Calculated properties

Crystal, System, Functional, Remark, "Degree of diffuse electron scattering, 1 - p (0 when purely specular)", "Slope of film resistivity versus inverse thickness per surface, thick-film limit [μΩ cm nm]", Diffuse electron scattering cross section per defect [Å²], "Added resistivity × thickness versus the clean surface, scaled to one defect per nm² [μΩ cm nm]"
body-centered cubic W(100) with one adsorbed H atom in each surface cell, in-plane cell area 161 Å², PBEsol + Boltzmann transport, the same calculation in r2SCAN missed its lab check; the bare face reconstructs in this cell, 0.551, 9.53, 11.6, 2.00